formula	case	functional	remark	initial-state ΔBE(O 1s) vs. the O mean in the defect-free film [eV]	O 1s BE shift (initial state only, same atom, defective minus pristine) [eV]
amorphous InGaZnO4	O atom (bonded to 1 In, 1 Ga and 1 Zn; 3.94 Å from the defect) at an O vacancy holding two H (charge 0; as two H on metals; the missing O was bonded to 2 In and 1 Ga; nearest metals In at 2.0 Å, Ga at 2.0 Å, In at 2.9 Å, Ga at 3.6 Å and Ga at 3.9 Å)	DFT (r2SCAN)	not checked against measurements; a learned potential made the glass; includes a lasting rearrangement of the glass; with the core hole its sign may differ	-1.00	0.03